According to r2SCAN+D4, the (010) face of Cd<sub>4</sub>ZnSeTe<sub>4</sub> in Cm (t<sub>film</sub> = 8.9 Å) (remark: doubtful: it includes the strain energy of another functional's geometry) has a surface energy per unit area of 0.35 J/m2.